Simulation summary

| Compound | Space group | Functional | Superconducting critical temperature T_c at μ* = 0.10 [K] | Superconducting critical temperature T_c at μ* = 0.16 [K] |
|---|---|---|---|---|
| L10 TiGa | - | r2SCAN | 0.30 | 0.00 |
| Au1 La1 Mg2 Sn1 | I4mm | r2SCAN | 0.17 | 0.00 |
| In1 S2 Sc4 | Cmcm | r2SCAN | 0.46 | 0.00 |
| La3As2Te | P-3m1 | r2SCAN | 0.00 | 0.00 |
| Al1 N1 Ti2 | R3m | r2SCAN | 0.00 | 0.00 |
| In5 Pd2 Sr1 | Immm | r2SCAN | 0.00 | 0.00 |
| As1 Pt1 Y1 | P6₃/mmc | r2SCAN | 0.00 | 0.00 |
| Cu2 Th1 | P6/mmm | PBEsol + SOC | 1.2 | 0.35 |
| YZn3 | Pnma | r2SCAN | 0.71 | 0.12 |
| Cu3 Ga4 Ni1 Y2 | P4̄m2 | r2SCAN | 1.2 | 0.31 |
| Ta3 W1 | Immm | PBEsol + SOC | 2.2 | 0.71 |
| LaPdSb2 | P4/nmm | PBEsol + SOC | 6.9 | 5.2 |
| Ba1 Cd2 | Imma | r2SCAN | 0.68 | 0.20 |
| GaTi4N3 | P63/mmc | r2SCAN | 0.00 | 0.00 |
| Ba2 Bi3 | Immm | PBEsol + SOC | 1.9 | 0.90 |
| Nb3 Se4 | P6₃/m | r2SCAN | 6.3 | 3.3 |
| As1 Pt1 Sr1 | P6₃/mmc | r2SCAN | 5.2 | 3.1 |
| C2 V3 | R3̄c | r2SCAN | 12 | 6.5 |
| half-Heusler NiZnSb | - | PBEsol + SOC | 0.00 | 0.00 |
| Cu3 Ni1 | Pm3̄m | r2SCAN | 0.00 | 0.00 |
| Cd1 Pb1 Yb1 | P6̄2m | r2SCAN | 0.00 | 0.00 |
| PdGa | P213 | r2SCAN | 0.00 | 0.00 |
| As1 Cu3 S4 | P4̄3m | r2SCAN | 0.00 | 0.00 |
| tetragonal ZrH₂ | - | r2SCAN | 0.00 | 0.00 |